First-principles data

[PBE+D3(BJ)] WMo2S2Se4 [Cm], sheet, 2 layers (remark: doubtful): IP = 5.05 eV
[DFT (PBE)] Al3PAs2 [P3m1], (11-20) surface, 8.0 Å film: IP = 5.47 eV